{"formula": "MnBe3", "sg": "P4/mmm", "case": "(110) surface", "xc": "r2SCAN meta-GGA", "surface energy [J/m^2]": 2.69}
{"formula": "GaSbS3", "sg": "Cmc21, no. 36", "case": "(021) facet", "xc": "r2SCAN+rVV10", "remark": "perhaps lowered by a distortion", "surface energy [J/m^2]": 0.24}
{"formula": "type-I clathrate Au3Ba4Si20", "case": "(211) facet", "xc": "r2SCAN meta-GGA", "surface energy [J/m^2]": 0.94}
{"formula": "GaPr2", "sg": "Pnma, no. 62", "case": "(210) facet", "xc": "r2SCAN+rVV10", "surface energy [J/m^2]": 1.04}
{"formula": "Ga5RuMn4", "sg": "P4/mmm, no. 123", "case": "(103) facet", "xc": "r2SCAN meta-GGA", "surface energy [J/m^2]": 1.31}
{"formula": "Hf5Al3C", "sg": "P63/mcm", "case": "(21-30) surface", "xc": "r2SCAN meta-GGA", "surface energy [J/m^2]": 2.05}
{"formula": "LaAg4Si2", "sg": "Cmmm", "case": "(041) surface", "xc": "r2SCAN meta-GGA", "surface energy [J/m^2]": 1.05}
{"formula": "WBi14O24", "sg": "P1, no. 1", "case": "(-111) facet", "xc": "r2SCAN meta-GGA", "surface energy [J/m^2]": 0.25}
{"formula": "SrCuSbOSe2", "sg": "P21/m", "case": "(10-1) surface", "xc": "r2SCAN+rVV10", "surface energy [J/m^2]": 0.45}
{"formula": "ScSbTe3", "sg": "Pnma, no. 62", "case": "(102) facet", "xc": "r2SCAN+rVV10", "remark": "may be polar", "surface energy [J/m^2]": 0.31}
{"formula": "Mg2Pd5Sn", "sg": "Pbam", "case": "(201) surface", "xc": "r2SCAN meta-GGA", "surface energy [J/m^2]": 1.31}
{"formula": "Ti2ZrC", "sg": "Cmmm, no. 65", "case": "(150) facet", "xc": "r2SCAN meta-GGA", "surface energy [J/m^2]": 2.02}
{"formula": "Sb2Te3 (antimony telluride)", "sg": "Pnma, no. 62", "case": "(100) facet", "xc": "r2SCAN+rVV10", "surface energy [J/m^2]": 0.19}
{"formula": "SnCs2Ge3O9", "sg": "P63/m, no. 176", "case": "(20-21) facet", "xc": "r2SCAN meta-GGA", "remark": "may be polar", "surface energy [J/m^2]": 1.20}
{"formula": "W2C", "sg": "Pbcn", "case": "(111) surface", "xc": "r2SCAN meta-GGA", "surface energy [J/m^2]": 2.82}
{"formula": "PdB2O4", "sg": "I-42d, no. 122", "case": "(301) facet", "xc": "r2SCAN meta-GGA", "remark": "may be polar", "surface energy [J/m^2]": 1.22}
{"formula": "Bi2GeSe4", "sg": "R3m", "case": "(0001) surface", "xc": "r2SCAN+rVV10", "surface energy [J/m^2]": 0.17}
{"formula": "Al2InKTe4", "sg": "I422, no. 97", "case": "(310) facet", "xc": "r2SCAN meta-GGA", "surface energy [J/m^2]": 0.23}
{"formula": "Bi3O3S", "sg": "R-3, no. 148", "case": "(11-23) facet", "xc": "r2SCAN meta-GGA", "remark": "perhaps lowered by a distortion", "surface energy [J/m^2]": 0.26}
{"formula": "Hf3Pb4TeO13", "sg": "R3m, no. 160", "case": "(0001) facet", "xc": "r2SCAN meta-GGA", "remark": "may be polar", "surface energy [J/m^2]": 0.98}
{"formula": "Ga2SbP", "sg": "I-42d, no. 122", "case": "(101) facet", "xc": "r2SCAN+rVV10", "surface energy [J/m^2]": 1.02}
{"formula": "Pd5Fe3", "sg": "Cmmm, no. 65", "case": "(110) facet", "xc": "r2SCAN meta-GGA", "surface energy [J/m^2]": 1.83}
{"formula": "Al3HoCl12", "sg": "P3112, no. 151", "case": "(2-1-12) facet", "xc": "r2SCAN+rVV10", "remark": "perhaps lowered by a distortion", "surface energy [J/m^2]": 0.18}
{"formula": "Co12Mn5Y2", "sg": "R-3m, no. 166", "case": "(11-23) facet", "xc": "r2SCAN meta-GGA", "surface energy [J/m^2]": 1.83}